Calculated properties

Task: estimate the r2SCAN result for Zr2SO3 in Pmn21.
Answer: m_e* 0.52 mₑ

Q: What does r2SCAN+D3(BJ) give for a free-standing 2D crystal of ordered SnTe0.25S0.75Se in P3m1 (2 layers)?
A: The m_e* is 0.32 mₑ.

Q: What does r2SCAN give for ordered Cd0.4Hg0.2Zn0.4S in R3m?
A: The m_e* is 0.14 mₑ.

Q: What does PBEsol+D3(BJ) give for a sheet of BiSbSe2Te in R3m (2 layers)?
A: The m_e* is 0.09 mₑ.

Q: What does r2SCAN+D4 give for a free-standing 2D crystal of AlSe (aluminum monoselenide) in C2/m (2 layers)?
A: The m_e* is 0.37 mₑ.

Task: estimate the PBE+D3(BJ) result for ordered Hf0.5Zr0.5Br3Cl in P1 (remark: doubtful).
Answer: m_e* 3.78 mₑ

Task: estimate the MS2 result for MgGeN2 in P3m1.
Answer: m_e* 0.12 mₑ

Q: What does PBE+D3 give for Cd8S7SeTe4Zn4 in P1?
A: The m_e* is 0.11 mₑ.

Task: estimate the mBJ result for AlTaO4 (aluminum tantalate) in I41md (remark: doubtful).
Answer: m_e* 1.81 mₑ

Task: estimate the PBEsol result for ordered ZnS0.2Se0.6Te0.2 in Imm2.
Answer: m_e* 0.10 mₑ

Q: What does PBE give for ordered Y2Mg0.5Zn0.5Se4 in F-43m?
A: The m_e* is 0.23 mₑ.

Q: What does r2SCAN+D3(BJ) give for MoSeTe in C2/m (remark: doubtful)?
A: The m_e* is 0.61 mₑ.

Task: estimate the PBE+D3(BJ) result for a free-standing 2D crystal of Janus SSeSn (4 layers).
Answer: m_e* 0.36 mₑ

Task: estimate the r2SCAN result for a sheet of Pd3P2S8 in P-3m1 (1 layer).
Answer: m_e* 1.74 mₑ

Task: estimate the PBE+D3 result for O3PZn in R3.
Answer: m_e* 1.35 mₑ

Task: estimate the r2SCAN result for ordered Ge0.5Sn0.5Hf2N4 in Pm (remark: doubtful).
Answer: m_e* 0.43 mₑ

Q: What does PBEsol give for SiGe3O8 in P2?
A: The m_e* is 0.27 mₑ.

Q: What does r2SCAN+D3(BJ)-ATM give for a free-standing 2D crystal of ordered In0.5Ga0.5Te in P63mc (1 layer) (remark: doubtful)?
A: The m_e* is 0.30 mₑ.

Q: What does LDA give for ordered Ga0.6Al0.4P0.6As0.4 in R3m?
A: The m_e* is 0.36 mₑ.

Task: estimate the PBEsol result for BaTa2O6 (barium metatantalate) in Pbam (remark: doubtful).
Answer: m_e* 2.15 mₑ

Q: What does r2SCAN give for the zinc cadmium titanium oxide ZnCdTi3O8 in R3m?
A: The m_e* is 0.75 mₑ.

Q: What does WC give for a sheet of ScBi2SbTe6 in Cm (2 layers)?
A: The m_e* is 0.19 mₑ.

Task: estimate the PBEsol result for HgS2SeZn2 in Imm2.
Answer: m_e* 0.08 mₑ

Q: What does PBE give for GeN8Si4Zr in F-43m?
A: The m_e* is 0.30 mₑ.